Calculated properties

When CsKAg2F6 (I422) is calculated with DFT (r2SCAN), the volume per atom is 16.7 Å³ per atom.

We ran DFT-PBEsol on the SnGe4S4Te (11-20) surface (R3m) (7.8 Å film) and found that its mean nearest-neighbour (NN) spacing is 2.493 Å, its film thickness measured between the outermost atomic centers is 6.505 Å and its minimum nearest-neighbour distance is 2.394 Å.

We ran r2SCAN-L on CoMg8 (P-62m) and found that its electronic density of states near the Fermi level (within about 0.4 eV) is 0.568 states/eV per atom.

When Ba2Zn3In2 (C2/m) is calculated with DFT (r2SCAN), the electronic density of states near the Fermi level (within about 0.4 eV) is 0.672 states/eV per atom.

When the neutral point defect V_Au in Au4In5Sn3 (Fmm2) (24-atom cell, from the pure elements) is calculated with PBEsol+D3(BJ) (remark: doubtful: it includes the strain energy of another functional's geometry), the energy of formation is 1.46 eV.

When Ir4Rh6NiPt3 (P1) is calculated with hybrid DFT (HSE06), the calculated bandgap energy is 0.00 eV.

When the (11-20) surface of Ca4N2BrI (R-3m) (7.4 Å film) is calculated with r2SCAN+rVV10+SOC, the electron affinity is 1.84 eV.

We ran DFT (r2SCAN) on the point defect Sn_Mo (next to 3 C and 3 N) in Mo3RuC2N2 (P-3m1) (1 in 12) and found that its a-axis lattice constant is 2.918 Å, its cell length c is 11.22 Å, its avg. dopant–NN distance (6 neighbors) is 2.325 Å and its relative change in volume per atom is 2.124 %.

When ScZrZn3 (Cmcm) is calculated with DFT-PBEsol, the formation enthalpy is -0.31 eV per atom.

When Al substituting for Zn in Pd9Cu2Zn (P4/mmm) (1 in 4) is calculated with hybrid DFT (HSE06), the ΔE_sub is -1.30 eV.

When the neutral point defect Ag_Sc (4-fold site) in Sc6AgTe2 (P-62m) (27-atom cell, from the pure elements) is calculated with OFR2 (remark: doubtful: it includes the strain energy of another functional's geometry), the energy of formation is 0.70 eV.

We ran hybrid DFT (HSE06) on a (11-20) film of Ba2AgSi (about 9 Å thick (on the ordered crystal's own axes), with Zn for the outermost Ag) and found that its E_vac − EF is 2.55 eV.